We ran r2SCAN meta-GGA on a (201) slab of tetragonal N5Ti8 (P-4m2, no. 115) and found that its surface energy per unit area is 2.22 J/m².
We ran r2SCAN+rVV10 on a (213) slab of stannite-type Cu2HgSnTe4 and found that its surface energy per unit area is 0.48 J/m².
We ran G₀W₀@r2SCAN on Sr2Sn (Pnma) and found that its G₀W₀ valence-band complexity factor is 2.1, its G₀W₀ quasiparticle hole mass in the direction of smallest mass is 0.18 m_e, its maximum directional hole effective mass (G₀W₀) is 1.87 m_e, its assured hole complexity factor (G0W0) is 2.1 and its assured m*_DOS,h (G₀W₀) is 0.73 m_e.
We ran r2SCAN meta-GGA on monoclinic Co2In3 (C2/m, no. 12) and found that its rms Fermi velocity is 4.01 10⁵ m/s, its plasma frequency for light polarized along a is 1.30 eV, its plasma frequency along the b axis is 3.43 eV and its c-axis plasma frequency is 2.99 eV.
When rhombohedral BaLi4P2 (R-3m, no. 166) is calculated with r2SCAN meta-GGA, the B0 is 41 GPa.
We ran MPB, on r2SCAN with the gap of HSE06 on hexagonal O22Sn5W8 (P63/m, no. 176) and found that its lower wavelength bound of a waveguide's anomalous-dispersion regime is 801 nm.
We ran AMSET without the carriers' screening of phonons (r2SCAN's bands fitted to HSE06's, with spin-orbit coupling) on tetragonal Cd2HgMgSe4 (I-42m, no. 121) and found that its Fröhlich scattering fraction for electrons in the impurity-free crystal at 600 K is 97 %, its best-to-worst-axis S²σ ratio at 600 K from AMSET, at the electron concentration that maximizes the best-axis S²σ is 1.1, its AMSET-calculated best-axis power factor (PF) at 600 K, maximized over electron concentration is 3.2 μW/(cm K²), its electrical conductivity at an electron concentration of 10¹⁹ cm⁻³ and 600 K (AMSET) is 129 S/cm and its electron drift mobility μ computed using AMSET at a carrier density of 10¹⁹ cm⁻³ and 600 K is 81 cm² V⁻¹ s⁻¹.
When NaInSe2 (I-42d) is calculated with r2SCAN meta-GGA, the high-frequency relative permittivity is 4.91.
We ran r2SCAN meta-GGA on monoclinic Al3GaN4 (Cm, no. 8) and found that its magnetic moment per atom is 0.00 μB/atom.
When La7Pt3 (P63mc) is calculated with r2SCAN meta-GGA, the B0 is 48 GPa.
We ran r2SCAN meta-GGA on a (011) slab of orthorhombic In3La2Sn3 (Pmmm, no. 47) and found that its surface energy per unit area is 0.75 J/m².
We ran r2SCAN meta-GGA on rhombohedral Fe15Mn2Sm2 (R-3m, no. 166) (remark: 4f moments left out) and found that its magnetic moment per atom is 2.36 μB/atom.
We ran r2SCAN meta-GGA on the (110) surface of CePtZn (Pnma) and found that its surface energy per unit area is 1.18 J/m².
We ran a calculation of effective masses (r2SCAN on HSE06's structure, without spin-orbit coupling) on magnesia and found that its mh* along the heaviest direction is 2.24 m_e, its valence-band DOS effective mass is 5.03 m_e, its energy separation between the highest and second-highest valence bands at the VBM k-point is 0.00 eV, its minimum splitting between the top two valence bands near the VBM is 0.00 eV and its abs(Ev↑ − Ev↓) is 0.00 eV.
When Ta3Nb7 (C2/m) is calculated with r2SCAN meta-GGA, the degree of current spin polarization (negative when minority-spin dominated) is 0.00 %, the smallest unscreened plasma frequency for any polarisation direction is 7.09 eV, the intraband plasma frequency maximised over crystal directions is 7.20 eV, the ρ0λ is 5.3 10⁻¹⁶ Ω m², the (ρλ)_min (best transport axis) is 5.2 10⁻¹⁶ Ω m² and the resistivity–mean free path product along the least favorable axis is 5.4 10⁻¹⁶ Ω m².
When Cu2Se3 (Fdd2) is calculated with B3LYP, the formation enthalpy is -0.04 eV atom⁻¹.